First-principles data

Compound; Space group; Functional; Energy of formation [eV per atom]
Zr2W3Cr; R-3m; DFT (r2SCAN); 0.0